Ir adatom on Co(0001) by transition-state theory on r2SCAN+rVV10 with RPBE's prefactor (remark: this method missed its lab check on barriers; only a scale, as the barrier is under 3 kT) → hopping rate per path in the easiest direction at 25 °C 2.2e+11 s⁻¹, hopping rate per path in the easiest direction at 100 °C 3.3e+11 s⁻¹, hopping rate per path in the easiest direction at 250 °C 5.4e+11 s⁻¹, hopping rate per path in the easiest direction at 400 °C 7.1e+11 s⁻¹
single W adatom on the W_0.75Sn_0.25 surface alloy on W(110) (alloyed in the top layer only) by transition-state theory on PBEsol with r2SCAN+rVV10's prefactor (remark: not checked against measurements; the added element's arrangement is assumed) → hopping rate per path in the easiest direction at 25 °C 4.7e-27 s⁻¹, hopping rate per path in the easiest direction at 100 °C 2.8e-19 s⁻¹, hopping rate per path in the easiest direction at 250 °C 2e-10 s⁻¹, hopping rate per path in the easiest direction at 400 °C 1.6e-05 s⁻¹
a single Cu adatom on one layer of pseudomorphic Pd on Cu(111) by transition-state theory on r2SCAN+rVV10 (remark: not checked against measurements; the adatom is metastable, as it's lower once it enters or rearranges the surface; a lower route may have been missed; the adatom is partly embedded, or the surface buckles under it; the added element's arrangement is assumed; the prefactor is assumed, and may be tenfold off) → hopping rate per path in the easiest direction at 25 °C 5.5e+08 s⁻¹, hopping rate per path in the easiest direction at 100 °C 4.5e+09 s⁻¹, hopping rate per path in the easiest direction at 250 °C 5.3e+10 s⁻¹, hopping rate per path in the easiest direction at 400 °C 2.2e+11 s⁻¹
single Cu adatom on 1 ML pseudomorphic Ir/Rh(111) by transition-state theory on PBEsol (remark: not checked against measurements; the added element's arrangement is assumed; only a scale, as the barrier is under 3 kT) → hopping rate per path in the easiest direction at 400 °C 1.5e+11 s⁻¹
single Co adatom on 1 ML pseudomorphic Ir/Ru(0001) by transition-state theory on RPBE with r2SCAN+rVV10's prefactor (remark: not checked against measurements; the added element's arrangement is assumed) → hopping rate per path in the easiest direction at 25 °C 3.5e+08 s⁻¹, hopping rate per path in the easiest direction at 100 °C 2e+09 s⁻¹, hopping rate per path in the easiest direction at 250 °C 1.5e+10 s⁻¹, hopping rate per path in the easiest direction at 400 °C 4.6e+10 s⁻¹
single Cu adatom on Mo(110) with Ga in a quarter of its top layer by transition-state theory on RPBE with r2SCAN+rVV10's prefactor (remark: not checked against measurements; the added element's arrangement is assumed) → hopping rate per path in the easiest direction at 25 °C 62000 s⁻¹, hopping rate per path in the easiest direction at 100 °C 1.8e+06 s⁻¹, hopping rate per path in the easiest direction at 250 °C 8.6e+07 s⁻¹, hopping rate per path in the easiest direction at 400 °C 7.3e+08 s⁻¹
individual Cu adatom on Ir(111) at +3% (tensile) in-plane biaxial strain by transition-state theory on r2SCAN+rVV10 (remark: not checked against measurements; the program warned about an electronic state; only a scale, as the barrier is under 3 kT) → hopping rate per path in the easiest direction at 400 °C 1.4e+11 s⁻¹
single Ru adatom on 1 ML pseudomorphic Ag/Pt(111) by transition-state theory on PBEsol (remark: not checked against measurements; the added element's arrangement is assumed; only a scale, as the barrier is under 3 kT) → hopping rate per path in the easiest direction at 25 °C 1.8e+11 s⁻¹, hopping rate per path in the easiest direction at 100 °C 2.9e+11 s⁻¹, hopping rate per path in the easiest direction at 250 °C 5e+11 s⁻¹, hopping rate per path in the easiest direction at 400 °C 6.7e+11 s⁻¹
single Mo adatom on Ta(110) with Zr in a quarter of its top layer by transition-state theory on RPBE with r2SCAN+rVV10's prefactor (remark: not checked against measurements; the added element's arrangement is assumed) → hopping rate per path in the easiest direction at 25 °C 9.1e-11 s⁻¹, hopping rate per path in the easiest direction at 100 °C 3.4e-06 s⁻¹, hopping rate per path in the easiest direction at 250 °C 0.56 s⁻¹, hopping rate per path in the easiest direction at 400 °C 440 s⁻¹
single Rh adatom on clean α-Al₂O₃(0001) by transition-state theory on PBEsol with r2SCAN+rVV10's prefactor (remark: the same calculation in r2SCAN+rVV10 missed its lab check on barriers) → hopping rate per path in the easiest direction at 25 °C 62000 s⁻¹, hopping rate per path in the easiest direction at 100 °C 2.1e+06 s⁻¹, hopping rate per path in the easiest direction at 250 °C 1.1e+08 s⁻¹, hopping rate per path in the easiest direction at 400 °C 1e+09 s⁻¹
Mo/1T-SnS₂ monolayer (single adatom) by transition-state theory on HSE06//r2SCAN+rVV10 (remark: the same calculation in r2SCAN+rVV10 missed its lab check on barriers; functionals disagree on its spin; the prefactor is assumed, and may be tenfold off) → hopping rate per path in the easiest direction at 25 °C 1.1e-18 s⁻¹, hopping rate per path in the easiest direction at 100 °C 2e-12 s⁻¹, hopping rate per path in the easiest direction at 250 °C 3.2e-05 s⁻¹, hopping rate per path in the easiest direction at 400 °C 0.33 s⁻¹
one adsorbed C atom on the bare (100) surface of TiC by transition-state theory on RPBE with r2SCAN+rVV10's prefactor (remark: the same calculation in r2SCAN+rVV10 missed its lab check on barriers) → hopping rate per path in the easiest direction at 25 °C 1.3e-07 s⁻¹, hopping rate per path in the easiest direction at 100 °C 0.0015 s⁻¹, hopping rate per path in the easiest direction at 250 °C 69 s⁻¹, hopping rate per path in the easiest direction at 400 °C 28000 s⁻¹
single Mo adatom on monolayer WSe₂ by transition-state theory on rev-vdW-DF2 with r2SCAN+rVV10's prefactor (remark: the same calculation in r2SCAN+rVV10 missed its lab check on barriers) → hopping rate per path in the easiest direction at 25 °C 2.1e+10 s⁻¹, hopping rate per path in the easiest direction at 100 °C 4.9e+10 s⁻¹
Cl adatom on Ag(111) by transition-state theory on r2SCAN+rVV10 (remark: this method missed its lab check on barriers; only a scale, as the barrier is under 3 kT) → hopping rate per path in the easiest direction at 25 °C 9.8e+10 s⁻¹, hopping rate per path in the easiest direction at 100 °C 1.8e+11 s⁻¹, hopping rate per path in the easiest direction at 250 °C 3.5e+11 s⁻¹, hopping rate per path in the easiest direction at 400 °C 5.1e+11 s⁻¹